Computed values

At the HSE06 hybrid DFT level, BiLa3S6 [R-3, no. 148] shows a theoretical minimum direct band gap of 3.21 eV. At the HSE06 hybrid DFT level, Sr5P8 [C2/m] shows a theoretical minimum direct band gap of 1.93 eV.